Formula	Symmetry	System	Functional	Remark	Result
β-Si3N4(0001) with 6.0 NH2 and 6.0 NH per nm²	-	band of the N-H stretch of weakly hydrogen-bonded NH bonded to two Si (3 modes per cell) at the reacting site before the step N-H* + Hf(OMe)4 → N-Hf(OMe)3* + MeOH, 1.5 nm² cell	DFT-PBEsol	not checked against measurements	integrated IR absorption intensity per cell, polarised along the surface normal 56 km/mol
the gas-phase dissociation TeCl(NMe2)⁺ → Te(NMe2)⁺ + Cl	-	-	ωB97M-V//ωB97X-D3(BJ)	not checked against measurements; spin-contaminated	E_diss at 0 K 2.38 eV
gas-phase dissociation SnMe3(OSiMe3) → SnMe2(OSiMe3) + CH3	-	-	B2GP-PLYP-D3(BJ)//ωB97X-D3(BJ)	not checked against measurements	0 K bond dissociation energy 2.90 eV
amorphous In-Ga-Zn oxide (In:Ga:Zn = 4:1:1)	-	hydroxyl's H at interstitial H (charge +1)	LAK on r2SCAN geometries	such values missed their lab check, which had only other elements; a learned potential made the glass; some sites aren't minima in HSE06; some sites include a lasting rearrangement of the glass	size of the quadrupole coupling C_Q of ²H (mean over the 5 sites where its O is bonded to 3 In) 0.237 MHz
clean W(110) surface	-	reaction [C4H10O3P]H* + Hf(MeCp)2Me(OMe) → [C4H10O3P]Hf(MeCp)2(OMe)* + CH4 (Hf(MeCp)2Me(OMe) = methoxo(methyl)bis(methylcyclopentadienyl)hafnium) at a full inhibitor layer of butylphosphonic acid (bound by BuPO3H2 → PC4H10O3* + ½ H2; 5.4 per nm²), less one molecule per cell,, 1.48 nm² cell, gas at 10 Pa	transition-state theory on rev-vdW-DF2//r2SCAN+rVV10	not checked against measurements; the reference layer relaxed to a lower form; with estimated vibrations	Ea(from adsorbed state, 250 °C) in the Arrhenius rate law 1.42 eV; log10 of the rate constant from the adsorbed state in s⁻¹ at 250 °C -3.9; log10 of the fraction of impinging molecules that react at 250 °C -18.2
oxygen vacancy in a stack of (010)-oriented monoclinic HfO2 between two TiN(001) electrodes	-	4.4 Å from the electrode's outer plane at interface 1, in the monoclinic HfO2, at a site bonded to 4 Hf, 9.4×10¹³ per cm²	DFT-HSE06	one site in one model; not checked against measurements	E_f at the electrode's EF (O2 molecule reference) 5.97 eV; E(O in the electrode on an inner N site, that N displaced towards or into the interface) − E(O at this site) 6.34 eV; E_scav(O), this site → pre-existing V_N in the electrode (negative = exothermic) 1.96 eV; ΔE_seg of O from this site to the nearer interface (negative = favourable) 0.12 eV
single Rh adatom on 1 ML pseudomorphic Rh/Ru(0001)	-	-	RPBE	the same calculation in r2SCAN+rVV10 missed its lab check on metal adatoms; the added element's arrangement is assumed	Ead, free-atom reference (negative for exothermic adsorption) -3.651 eV
surface step AlH3I* + TiI3* → TiHI3* + AlH2I* on the aluminum-terminated (110) face of Al3Ti	-	-	r2SCAN+rVV10//rev-vdW-DF2	this method puts whole depositions too far uphill	ΔrE for separately adsorbed species -0.30 eV
gaseous Rh(dmae)⁻	-	quartet, anion of: (2-dimethylaminoethoxo)rhodium	PBE0-D3(BJ)//ωB97X-D3(BJ)	the doublet is spin-contaminated, so the true gap may differ much; a ground state's spin is unsure	doublet-state electronic energy with respect to the quartet state 0.15 eV
atomic H on the Ru/Si-terminated CsCl-type RuSi(110) surface	-	1.4 H atoms/nm², most stable site	r2SCAN+rVV10 on rescaled rev-vdW-DF2 geometries	the same calculation in rev-vdW-DF2 missed its lab check on pure metals	dissociative adsorption energy of gaseous H2 per H atom (negative for exothermic adsorption) -0.28 eV
the aqueous reaction H2O + SiF2(OH)(OSiH3) → SiH3(OH) + SiF2(OH)2	-	undissociated molecules at 1 mol/L in pure water, no explicit solvent	PBE0-D3(BJ)/SMD//B3LYP-D4	checked against only a few measurements	free-energy change ΔG from reactants to products at 25 °C 1.5 kJ/mol
BHN(C(CH3)(NCH3))(CH3)/Ni(111)	-	-	RPBE//rev-vdW-DF2	the same calculation in rev-vdW-DF2 missed its lab check	reaction energy of formation from gaseous BH3, NH3, CH4 and H2 3.52 eV
slab model of the antipolar orthorhombic Pbca ZrO2 (011) surface (free-standing, 5 cation layers)	-	indexed on a 10.1 × 5.3 × 5.1 Å cell, bare	r2SCAN+rVV10	not checked against measurements	effective coordination number (ECN) in cation layer 1 from the surface, top and bottom averaged 4.9; effective coordination number (ECN) in cation layer 2 from the surface, top and bottom averaged 6.2; effective coordination number (ECN) in cation layer 3 from the surface, top and bottom averaged 6.8
La,F-codoped t-HfO2 (P42/nmc) with 6.25% La on the cation sublattice and 3.12% F on the anion sublattice	-	stress-free, one quasi-random Hf30La2O62F2 cell	DFT-HSE06	not checked against measurements; the tetragonal cell is distorted, and is tetragonal only on average	smallest of the three pseudocubic lattice parameters 5.121 angstrom; intermediate axis length of the pseudocubic unit cell 5.122 angstrom; longest pseudocubic lattice parameter 5.291 angstrom
bare alpha-Al2O3 (0001)	-	Al atom (in CH3Al; bonded to C, and to 3 O of the surface) of reacted AlMe3 (split into CH3Al (on O) and 2 × CH3 (on Al)), coverage 0.73 per nm²	HSE06 ΔSCF on r2SCAN+rVV10 geometries	not checked against measurements; other products may be lower	Al 2p3/2 binding energy shift relative to Al bonded to 3 C in gas-phase trimethylaluminum -0.50 eV
the reaction Co(tmeda)* → Co(CH3N(CH3)CH2CHN(CH3)CH3)* + H* on Co(0001)	-	tmeda: tetramethylethylenediamine	harmonic transition-state theory on rev-vdW-DF2	this method missed its lab check on barriers; the barrier may be too low, as DFT didn't follow the whole path	log10 of the forward rate constant in s⁻¹ at 200 °C -0.5; log10 of the forward rate constant in s⁻¹ at 300 °C 2.0; log10 of the forward rate constant in s⁻¹ at 400 °C 3.7; log10(k_rev/s⁻¹) at 300 °C, per site at unit coverages 5.0
COOH_ad → CO2_ad + H_ad on δ-Ni2Si (100) (Ni-terminated, axes b < a < c)	-	-	optB88-vdW//rev-vdW-DF2	the same calculation in rev-vdW-DF2 missed its lab check	transition-state energy relative to the adsorbed reactant 1.23 eV
GeAsSe	Pnna	interstitial Ni	DD-RSH-CAM	a lower state may be missing; this method missed its lab check on levels	no-phonon line energy for hole trapping by the defect in charge state +1 1.27 eV; reorganisation energy λ for hole capture by a centre of charge +1 0.20 eV; PL peak position for radiative hole capture by the +1 charge state 1.07 eV; PL FWHM (300 K, hole capture, initial charge +1) 0.24 eV
gaseous NbO(OMe)	-	name: methoxooxoniobium	B2GP-PLYP-D3(BJ)//ωB97X-D3(BJ)	not checked against measurements	IE_v 7.04 eV; AIE 6.82 eV; vertical first electron affinity 0.78 eV
wurtzite zinc monoxide	P6_3mc	Ga(Zn) center, charge +1, no free-carrier scattering, averaged over directions	HSE06 (partly with r2SCAN force constants) + T-matrix and Boltzmann transport	the same calculation in r2SCAN missed its lab check on dopants that give free carriers; the defect's scattering is probably a little low	critical defect concentration for a 10% drop in κL at room temperature 1.4e+20 cm⁻³
La–Y co-doped polar o-phase ZrO2 (Pca2_1) with La on 3.12% and Y on 3.12% of cation sites, compensated by vacancies on 1.56% of O sites	-	stress-free, one quasi-random Zr30LaYO63 cell	r2SCAN+rVV10	-	effective coordination number of lanthanum 6.4; average bond length lav of La 2.402 angstrom; effective coordination number of zirconium 6.6; average bond length lav of Zr 2.144 angstrom; effective coordination number of yttrium 6.8; average bond length lav of Y 2.271 angstrom
intermediate in the aqueous cleavage of the B-O bond of B(OH)2-OSi(OH)3 (a cluster model of borosilicate glass) by HO2⁻ (keeping its O-O bond)	-	3 further explicit waters, etchant at 1 mol/L, associative path; at this point: adduct	B3LYP-D4/C-PCM	-	d(B–O) for the bond to the leaving group 1.466 angstrom
single N-for-O substitution in an amorphous InGaZnO4 model obtained by cooling at 3 K ps⁻¹	-	-	DFT-r2SCAN	a learned potential made the glass; not checked against measurements, and a related check on crystals missed	site-to-site spread (1σ) in the reaction energy of filling V_O from ½N2 (empty q = 0, filled q = -1, EF at the CBM) 0.52 eV; site-to-site spread (1σ) in the reaction energy of filling V_O from ½N2 (empty q = +2, filled q = -1, EF at the CBM) 1.07 eV
zb-GaN:Y with Y on 8.33% of cation sites	-	stress-free, one quasi-random Ga44Y4N48 cell	HSE06 on r2SCAN+rVV10 geometries	not checked against measurements	energy referenced to the wurtzite polymorph 31.7 meV per formula unit
Rb3Cu8S6	C2/m	r2SCAN structure, axes b < c < a	r2SCAN + Boltzmann transport with a constant mean free path	not checked against measurements	[ρ(B) − ρ(0)]/ρ(0) (orbital, B ⊥ J, mean of three axes, Bλ = 100 T nm) 1.9 %; [ρ(B) − ρ(0)]/ρ(0) (orbital, B ⊥ J, mean of three axes, Bλ = 1000 T nm) 48 %; orbital contribution to the longitudinal magnetoresistance at Bλ = 100 T nm, averaged over x, y and z 1.6 %; orbital contribution to the longitudinal magnetoresistance at Bλ = 1000 T nm, averaged over x, y and z 34 %
(10-10)-plane 180° domain wall of wz-Al0.833Mg0.083Hf0.083N	-	the zigzag inversion boundary IDB*, one random arrangement of 216 sites	LDA on r2SCAN+rVV10 geometries	not checked against measurements; the path didn't fully converge	average activation energy per unit wall area for moving a flat domain wall by one step 344 mJ/m²
amorphous HfO2 film surface with an areal OH density of 6.7/nm²	-	reaction [C4H9S]* + HfI4 → I* + [C4H9S]HfI3 at a full inhibitor layer of butanethiol (bound by BuSH + OH* → C4H9S* + H2O; 3.3 per nm²), less one molecule per cell,, 1.19 nm² cell	r2SCAN+rVV10	not checked against measurements; one patch of a glass that a learned potential made	ΔEr for non-interacting reactants going to non-interacting products 0.15 eV
the gas-phase dissociative electron attachment e⁻ + InHI → InI⁻ + H	-	-	r2SCAN-D4//ωB97X-D3(BJ)	not checked against measurements	0 K thermochemical limit for the reaction 0.23 eV
gas-phase reaction NbI3 → NbI2 + I	-	-	a collision-limit estimate on r2SCAN-D4//PBE0-D3(BJ)	not checked against measurements	upper limit of log10 k∞ (k∞ in s⁻¹) at 200 °C -15.8; upper limit of log10 k∞ (k∞ in s⁻¹) at 300 °C -10.2; upper limit of log10 k∞ (k∞ in s⁻¹) at 400 °C -6.3
single Fe atom on suspended single-layer 1H-WS2 with one V_S in the top face	-	-	RPBE on r2SCAN+rVV10 geometries	the same calculation in r2SCAN+rVV10 missed its lab check	binding energy at the most stable site, relative to the free atom (positive = bound) 2.94 eV; ETS − E_free atom for penetration through the sheet 1.26 eV; relative energy of the deepest site (zero: adatom on pristine sheet) -1.72 eV; energy at the through-sheet saddle point with respect to an adatom on the defect-free sheet 2.47 eV
WSi2	I4/mmm	randomly placed P atoms on Si sites, 5.8 per 100 lattice sites, or 9% of the Si sites, atoms at rest, averaged over directions	LDA + Kubo-Greenwood on PBEsol geometries	not checked against measurements; the extrapolation to zero broadening is over 20% unsure; the host has few or slow carriers, so it may be off severalfold	residual resistivity ρ0 27.8 μΩ-cm; concentration-normalised residual resistivity of the defects 4.8 μΩ cm per % of sites
HiPr-amd adsorbed on Si-terminated CoSi2(111)	-	HiPr-amd: N,N'-diisopropylacetamidine	detailed balance with unit sticking on optB88-vdW//rev-vdW-DF2	the same calculation in rev-vdW-DF2 missed its lab check on binding energies	common logarithm of the desorption rate coefficient k_des in s⁻¹ at 200 °C 2.4; common logarithm of the desorption rate coefficient k_des in s⁻¹ at 300 °C 5.3; common logarithm of the desorption rate coefficient k_des in s⁻¹ at 400 °C 7.3